First-principles data

formula; symmetry; case; functional; remark; result
cubic InAs; F-43m; in uniaxial strain normal to (110), lateral lattice held; HSE06 on r2SCAN geometries; on a coarse k-mesh that may miss the band edges; energy gap Eg at the strain of maximum r2SCAN stress 0.32 eV
GaAs; F-43m; ordered alloy with cadmium at a site fraction x = 1/8 on the gallium sublattice, neutral Ga7CdAs8 cell of symmetry F-43m, in shear on (111) along [11-2], other stresses relaxed; r2SCAN meta-GGA; on a coarse k-mesh that may miss the band edges; Eg at the highest stress reached in r2SCAN (highest filled to lowest empty state, 0 if the impurity supplies carriers) 0.00 eV
trigonal Si3N4; P31c; α-Si3N4-type structure, in shear on (0001) along [11-20], other stresses relaxed; r2SCAN meta-GGA; "the indices depend on the axes' setting, which may be turned 180° about c from the usual one; on a k-mesh that may miss the band edges"; "computed bandgap under a shear strain of 17.5% 4.30 eV; computed bandgap under a shear strain of 21% 3.87 eV; computed bandgap under a shear strain of 24.5% 3.38 eV; computed bandgap under a shear strain of 28% 2.87 eV; computed bandgap under a shear strain of 31.5% 2.33 eV; computed bandgap under a shear strain of 35% 1.75 eV"
CdS; P63mc; wurtzite structure, in shear on (10-10) along [-12-10], other stresses relaxed; r2SCAN meta-GGA; on a coarse k-mesh that may miss the band edges; energy gap Eg at the strain of maximum r2SCAN stress 1.36 eV
cubic SrF2; Fm-3m; fluorite-type structure, in shear on (001) along [110], other stresses relaxed; HSE06 on r2SCAN geometries; "past the first instability in r2SCAN; on a coarse k-mesh that may miss the band edges"; energy gap Eg at the strain of maximum r2SCAN stress 8.78 eV
BeSe; F-43m; cleavage on the (110) plane, cut between atomic planes 1.83 Å apart, with Be and Se outermost on both sides; r2SCAN meta-GGA; on a k-mesh that may miss the band edges; "computed band gap at a rigid opening of 0.15 Å 3.11 eV; computed band gap at a rigid opening of 0.3 Å 3.09 eV; computed band gap at a rigid opening of 0.45 Å 3.07 eV; computed band gap at a rigid opening of 0.54 Å 3.05 eV; computed band gap at a rigid opening of 0.6 Å 3.04 eV; computed band gap at a rigid opening of 0.8 Å 3.01 eV"
BN; P63/mmc; layered hexagonal structure, in tension along [2-1-10], other stresses relaxed; r2SCAN+rVV10; "on a k-mesh that may miss the band edges; past the first instability in r2SCAN+rVV10"; "computed band gap at 25% tensile strain 2.80 eV; computed band gap at 27.5% tensile strain 2.40 eV; computed band gap at 30% tensile strain 2.08 eV; computed band gap at 32.5% tensile strain 1.80 eV; computed band gap at 35% tensile strain 1.53 eV; computed band gap at 37.5% tensile strain 1.26 eV"